First-principles data

A Re_In center in ZB indium arsenide (under the most favourable growth conditions for the dopant, Δμ_Re = 0 eV and Δμ_In = -0.55 eV relative to the elemental phases) was studied in r2SCAN+rVV10 with HSE06 band edges (remark: not checked against measurements), where its formation energy E_f of the defect with charge +2 for a Fermi level at the top of the valence band equals 2.12 eV, its formation energy E_f of the defect with charge +1 for a Fermi level at the top of the valence band equals 2.25 eV, its formation energy E_f of the defect with charge 0 for a Fermi level at the top of the valence band equals 2.65 eV, its formation energy E_f of the defect with charge -1 for a Fermi level at the top of the valence band equals 3.71 eV and its energy of defect formation with the Fermi level at the gap centre equals 2.46 eV.
Within r2SCAN, Al-terminated θ-CuAl2(110) roughened by 0.25 monolayer of its own atoms on random lattice sites (mean of 2 samples, cut with its top layer 1.35 Å above the next (Al) layer, termination variant 1, 163 Å² surface cell) (remark: not checked against measurements) is found to have a k∥-conserving fraction of electron reflection of 0.38 and a proportion of electrons scattered into another band on reflection of 0.45.
Within LAK on r2SCAN geometries, Si3Ge (space group P-4m2) with 4.17% of the Si atoms replaced by As (1.5×10²¹ cm⁻³) (ordered alloy, periodic array of neutral dopants, site beside 2 Si and 2 Ge, at the undoped r2SCAN lattice, site symmetry mm2, no spin-orbit coupling) (remark: the same calculation in HSE06 missed its lab check; another form is close in energy, and other methods may prefer it) is found to have a c-axis electron conductivity mass of the pristine host under equivalent rigid-band n-type doping of 0.508 m_0 and a rigid-band optical mass m*_opt perpendicular to c of the undoped crystal at matched electron density of 0.457 m_0.
Within r2SCAN+rVV10, the reaction MoOF5* + H2 → MoHF5(OH)* on amorphous Al2O3 with 7.2 OH per nm², carrying the product of MoF6 → MoF5* + F* (with one of the surface's O pulled off it and onto the Mo in the product's settled form, so that the unit has no bond to the surface) (simulation cell cross-section 1.11 nm²) (remark: one patch of a glass that a learned potential made; the precursor's own reaction is doubtful; the slab has a lower form) is found to have a H–O separation at the saddle point for the bond that forms of 1.24 Å, a Mo–H separation at the saddle point for the bond that forms of 1.84 Å, an interatomic H–H distance at the TS for a bond that breaks of 1.03 Å and a minimum possible magnitude of the transition state's imaginary frequency of 1559 cm-1.